Computed values

MgCdZnS3 (P3m1), neutral Mg-on-Zn antisite, 24-atom cell, from the pure elements by PET-OMat-S (machine-learned potential) → formation energy -1.28 eV
R8 elemental silicon, neutral vacancy (V(Si)) (site 2 of 2), 32-atom supercell, elemental reference states by PBE → formation energy 2.43 eV